Simulation summary

1. YAlN2 [P-4m2, No. 115], Cd_Al defect, site fraction 1/8: HSE calculated widest gap near the Fermi level 1.841 eV, calculated gap between filled and empty levels 0.000 eV
2. Ge3S2Se [P2_1/m, No. 11], Cl_S defect (site 2 of 2), site fraction 1/8: HSE calculated widest gap near the Fermi level 0.594 eV, calculated gap between filled and empty levels 0.000 eV
3. tetragonal strontium hafnate [I4/mcm, No. 140]: HSE calculated widest gap near the Fermi level 5.710 eV, calculated gap between filled and empty levels 5.710 eV [observed: SrHfO3 (cubic perovskite, Pm-3m): band gap = 6.1 eV]
4. MgBeSe2 [Cm, No. 8], V_Se^{×} defect (next to 1 Be), 48-atom supercell: r2SCANh calculated widest gap near the Fermi level 2.723 eV, calculated gap between filled and empty levels 2.723 eV
5. SnTi3O7 [P2_1/m, No. 11], Pb_Sn defect, site fraction 1/4: r²SCAN calculated widest gap near the Fermi level 1.642 eV, calculated gap between filled and empty levels 1.642 eV
6. ScZn2SbO6 [R3]: rev-vdW-DF2 calculated widest gap near the Fermi level 2.690 eV, calculated gap between filled and empty levels 2.690 eV
7. Sr2ZnPBi [P-1, No. 2], Sb_Bi defect, site fraction 1/6: HSE calculated widest gap near the Fermi level 0.899 eV, calculated gap between filled and empty levels 0.899 eV
8. MgMnSe2O8 [I-4m2, No. 119], Mg_Se^{×} defect (site 2 of 2), 36-atom supercell: HSE (remark: doubtful) calculated widest gap near the Fermi level 1.964 eV
9. chalcopyrite copper gallium sulfide [I-42d, No. 122]: HSE calculated widest gap near the Fermi level 2.183 eV, calculated gap between filled and empty levels 2.183 eV [observed: band gap = 2.4 eV (chalcopyrite, direct)]
10. LiNbO3-type zinc metagermanate [R3c, No. 161], As_Ge defect, site fraction 1/8: r2SCAN+D3(BJ) calculated widest gap near the Fermi level 1.482 eV, calculated gap between filled and empty levels 0.000 eV
11. Sn2PtS6 [C2/m, No. 12], Br_S defect (next to 1 Pt and 2 Sn), site fraction 1/18: rev-vdW-DF2 calculated widest gap near the Fermi level 0.835 eV, calculated gap between filled and empty levels 0.000 eV
12. ScIn2AlN4 [P2/m]: r²SCAN calculated widest gap near the Fermi level 1.448 eV, calculated gap between filled and empty levels 1.448 eV
13. Zn3Se2Te [C222, No. 21]: HSE calculated widest gap near the Fermi level 2.098 eV, calculated gap between filled and empty levels 2.098 eV
14. Cs2InCrBr6 [Fm-3m, No. 225], O_i^{×} defect, 30-atom supercell: HSE (remark: not the ground state) calculated widest gap near the Fermi level 2.018 eV, calculated gap between filled and empty levels 2.018 eV, net spin moment of the cell 11 μB
15. BaCo2P2O8 [P-3], neutral P vacancy, 39-atom cell: HSE calculated widest gap near the Fermi level 2.251 eV, calculated gap between filled and empty levels 2.251 eV, net spin moment of the cell 23 μB, largest spin moment on one atom 2.975 μB
16. orthorhombic silicon diselenide [Ibam, No. 72], Cd_Si defect, site fraction 1/12: r2SCANh calculated widest gap near the Fermi level 2.028 eV, net spin moment of the cell 2 μB, largest spin moment on one atom 0.268 μB [observed: undoped SiSe2 (phase not stated): band gap = 2.4 eV]